CsNaVSe3 (Cmcm) was studied in r²SCAN+rVV10, where its mean binding energy of the Na equals 2.18 eV per atom, its swelling with the Na, against the emptied crystal equals 17.4 %, its mean voltage for removing all the Na equals 2.18 V, its energy above rivals with all the Na removed equals 68 meV per atom and its energy above rivals once emptied of Na equals 68 meV per atom.

Na2CuPO4 (Pc) (element: Na) was studied in r2SCAN meta-GGA, where its mean binding energy of the Na equals 3.48 eV per atom, its mean voltage for removing all the Na equals 3.48 V, its swelling with the Na, against the emptied crystal equals 36.7 %, its energy above rivals with all the Na removed equals 189 meV per atom and its specific energy as a cathode for Na equals 911 Wh/kg.

Within r2SCAN meta-GGA, NaSrCo2F7 (Imma) (element: Na) is found to have a mean binding energy of the Na of 4.39 eV per atom, a mean voltage for removing all the Na of 4.39 V, a swelling with the Na, against the emptied crystal of 1.6 %, an energy above rivals with all the Na removed of 61 meV per atom and a specific energy as a cathode for Na of 326 Wh/kg.

Within r²SCAN+U, NaCo2O4 (P21/m) (element: Na) is found to have a mean binding energy of the Na of 4.36 eV per atom, a mean voltage for removing all the Na of 4.36 V, a swelling with the Na, against the emptied crystal of 19.8 % and an energy above rivals with all the Na removed of 187 meV per atom.

Within r²SCAN+U, NaYNiRuO6 (Pc) (element: Na) is found to have a mean binding energy of the Na of 4.33 eV per atom, a mean voltage for removing all the Na of 4.33 V, a swelling with the Na, against the emptied crystal of 3.8 %, an energy above rivals with all the Na removed of 168 meV per atom and a largest strain on taking out all its Na of 2.3 %.

Within r²SCAN+U, NaMnB2O5 (P-1) (element: Na) is found to have a mean binding energy of the Na of 4.68 eV per atom, a mean voltage for removing all the Na of 4.68 V, a swelling with the Na, against the emptied crystal of 14.0 %, an energy above rivals with all the Na removed of 199 meV per atom and a mean voltage of taking out all its Na of 4.68 V.

NaLaNiRuO6 (Pc) (element: Na) was studied in r²SCAN+U, where its mean binding energy of the Na equals 4.30 eV per atom, its mean voltage for removing all the Na equals 4.30 V, its swelling with the Na, against the emptied crystal equals 2.5 %, its energy above rivals with all the Na removed equals 156 meV per atom and its largest strain on taking out all its Na equals 1.2 %.

Na2Ni(SO4)F2 (C2/m) (element: Na) was studied in r2SCAN meta-GGA, where its mean binding energy of the Na equals 5.01 eV per atom, its mean voltage for removing all the Na equals 5.01 V, its swelling with the Na, against the emptied crystal equals 22.3 %, its energy above rivals with all the Na removed equals 223 meV per atom and its specific energy as a cathode for Na equals 1124 Wh/kg.

Within r2SCAN meta-GGA, Na8Sr3MgNi4F24 (P1) (element: Na) is found to have a mean binding energy of the Na of 5.01 eV per atom, a mean voltage for removing all the Na of 5.01 V, a swelling with the Na, against the emptied crystal of 14.5 %, an energy above rivals with all the Na removed of 70 meV per atom and a specific energy as a cathode for Na of 924 Wh/kg.

NaMnAsO4 (Imma) (element: Na) was studied in r²SCAN+U, where its mean binding energy of the Na equals 3.16 eV per atom, its mean voltage for removing all the Na equals 3.16 V, its swelling with the Na, against the emptied crystal equals 18.7 %, its energy above rivals with all the Na removed equals 68 meV per atom and its mean voltage of taking out all its Na equals 3.16 V.

Within r2SCAN meta-GGA, NaMnGe2O6 (C2/c) (element: Na) is found to have a mean binding energy of the Na of 3.56 eV per atom, a mean voltage for removing all the Na of 3.56 V, a swelling with the Na, against the emptied crystal of 8.1 %, an energy above rivals with all the Na removed of 123 meV per atom and a mean voltage of taking out all its Na of 3.56 V.